## VCrP2O8F2 (space group P-1)
HSE06 results
calculated widest gap near the Fermi level: 1.844 eV
calculated gap between filled and empty levels: 1.844 eV
largest spin moment on one atom: 2.580 μB

## AlAsSe3 (space group C2/m), neutral Se vacancy (next to 3 Al), 30-atom cell
GW (G0W0 from r²SCAN) results
calculated widest gap near the Fermi level: 1.519 eV
calculated gap between filled and empty levels: 1.519 eV

## LiC2O2 (space group C2/m), silicon replacing carbon (site 2 of 2), site fraction 1/20
HSE06 results
calculated widest gap near the Fermi level: 3.014 eV
calculated gap between filled and empty levels: 3.014 eV

## RhBa3C3N3 (space group P63/m)
revM06 results
calculated widest gap near the Fermi level: 1.911 eV
calculated gap between filled and empty levels: 1.911 eV

## SiGe5N8 (space group Pm), neutral silicon on the germanium site (site 2 of 5), supercell size: 28 atoms
HSEsol results
calculated widest gap near the Fermi level: 4.070 eV
calculated gap between filled and empty levels: 4.070 eV

## barium gallium tantalum oxide BaGaTaO5 (space group C2/c), cadmium replacing gallium, site fraction 1/4
r²SCAN0 results
calculated widest gap near the Fermi level: 3.790 eV
calculated gap between filled and empty levels: 1.183 eV
net spin moment of the cell: 1 μB
largest spin moment on one atom: 0.410 μB

## calcium lanthanum selenide CaLa2Se4 (space group P2/m), neutral selenium vacancy (5-fold site), supercell size: 28 atoms
PBEsol results
remark: doubtful: the moment doesn't fit the electron count, so bands are partly filled on this k-mesh
calculated widest gap near the Fermi level: 0.851 eV
calculated gap between filled and empty levels: 0.000 eV

## barium copper oxide BaCu2O2 (space group I41/amd), rhenium replacing copper, x_Re = 12.5%
DD-RSH-CAM results
calculated widest gap near the Fermi level: 2.085 eV
calculated gap between filled and empty levels: 2.085 eV

## Ga7As5Sb2 (space group R3m), zinc replacing gallium (site 6 of 7), x_Zn = 3.57%
HSE06 results
calculated widest gap near the Fermi level: 0.213 eV
calculated gap between filled and empty levels: 0.000 eV

## In2Po5, sheet
r²SCAN+D3(BJ) results
calculated widest gap near the Fermi level: 1.181 eV
calculated gap between filled and empty levels: 1.181 eV

## Al7P5As2 (space group R3m), neutral arsenic vacancy (site 2 of 2), supercell size: 56 atoms
r²SCAN+D4 results
remark: doubtful: the moment doesn't fit the electron count, so bands are partly filled on this k-mesh
calculated widest gap near the Fermi level: 0.571 eV
calculated gap between filled and empty levels: 0.000 eV

## Sn2Pb6Se7Te (space group Pm), antimony replacing selenium (site 4 of 7), site fraction 1/14
HSE06 results
calculated widest gap near the Fermi level: 0.463 eV
calculated gap between filled and empty levels: 0.000 eV

## sodium silver indium telluride NaAgIn2Te4 (space group I-42m), tin replacing indium, site fraction 1/10
r²SCAN+rVV10 results
calculated widest gap near the Fermi level: 0.372 eV
calculated gap between filled and empty levels: 0.000 eV

## SiC (space group P3m1), O substituting for C (site 1 of 5), 1 in 35
DD-PBE0 results
calculated widest gap near the Fermi level: 1.946 eV
measured: undoped SiC (4H): band gap 3.2 eV (approximate value)

## RbMgCl3 (space group Pm-3m), Pb substituting for Mg, 1 in 7
HISS results
calculated widest gap near the Fermi level: 6.064 eV
calculated gap between filled and empty levels: 6.064 eV

## In3Ga5P8 (space group Pmm2)
HSE06 results
calculated widest gap near the Fermi level: 1.966 eV
calculated gap between filled and empty levels: 1.966 eV